Computed values

Ni3Sb2Se2 in P-3m1 was studied in DFT-r2SCAN, where its current spin polarization (I_maj − I_min)/(I_maj + I_min) equals 0.0 %.